| crystal | theory | remark | result |
|---|---|---|---|
| a Σ9(221) grain boundary in Cu with O in hole 1, in a 3-fold cell | LDA (SIESTA, on a learned potential's structure, basis: double-ζ polarised, mesh ang: 30, transmission mesh ang: 130) | - | specific GB resistivity γ 0.4167 fΩ m² |
| O–Si(IV)–O hopping pathway for aluminum at the interface between Si(001) and SiO2 (structure B, around site no. 4, Si–O–Si bridges of 125° and 131°) | PET-MAD (a learned potential) | - | formation energy with respect to the atom in crystalline silicon 0.445 eV; energy change ΔE of the diffusion jump 1.61 eV |
| S for Ge in the film (site 2, with 2 Ni and 3 Ge as neighbours) at a contact of amorphous Ni0.50Ge0.50 on Ge, sample 3 | r²SCAN (VASP, relaxed) | - | E_seg relative to the bulk -1.84 eV; electron barrier height shift -0.133 eV; extra volume due to the impurity atom -3.85 Å3 |
| S for Si in plane 2 (site 1, with 3 Ge and 1 Si as neighbours) at a contact of amorphous Ti0.50(Si,Ge)0.50 on Si0.5Ge0.5, sample 10 | r²SCAN (our DFT code, unrelaxed) | - | E_seg relative to the bulk -1.33 eV; electron barrier height shift -0.308 eV |
| O-doped Ru (11-21) GB (interstitial site 1) | PET-MAD (a learned potential) | - | mean segregation energy ΔE_seg per point defect -0.647 eV; grain boundary excess energy 0.187 J/m²; excess free volume 0.394 Å |
| Ge hopping along Si⁰-Si²⁺-O at a Si(001)/SiO2 interface, model A (entry 3: Si-Si 2.40 Å, Si-O-Si 126°) at +5.0% strain | PET-MAD (a learned potential) | - | energy change ΔE of the diffusion jump 0.249 eV; diffusion barrier 1.01 eV |
| Si hopping along Si³⁺-Ge(for O)-Si⁴⁺ at a Si(001)/SiO2 interface, model A (across 1: Si-O-Si 118°) | PET-MAD (a learned potential) | - | energy change ΔE of the diffusion jump -0.619 eV; diffusion barrier 0.269 eV |
| insertion channel of the SiHF + H3Si-Cl reaction | MP2 (PySCF) | - | energy of the insertion transition state relative to the free reactants 11.93 kJ/mol; ΔE_rxn -203.00 kJ/mol |
| oxygen adlayer on a Tc(0001) slab at +7.5% strain with the second metal layer replaced by W | the mean of r²SCAN and BEEF-vdW | may be unconverged | work function shift at 1/4 ML coverage 0.18 eV |
| (11-23) grain boundary of ruthenium whose interstitial holes 2 and 3 are both filled by S | DFT-r2SCAN | - | mean segregation energy ΔE_seg per point defect -2.51 eV; grain boundary excess energy -1.04 J/m²; excess free volume 1.08 Å; specific GB resistivity γ 0.854 fΩ m² |
| Sb for Si in the film (site 5, with 7 Ti and 1 Si as neighbours) at a contact of amorphous Ti0.50Si0.50 on Si, sample 9 | r²SCAN (VASP, relaxed) | - | E_seg relative to the bulk -0.546 eV; electron barrier height shift -0.0399 eV; extra volume due to the impurity atom 3.96 Å3 |
| Σ11(113) copper grain boundary in a 2-fold cell with the atom at its largest-volume site removed and the atom at its smallest-volume site replaced by sulfur | LDA (SIESTA, on a learned potential's structure, single-ζ) | - | specific GB resistivity γ 0.8807 fΩ m² |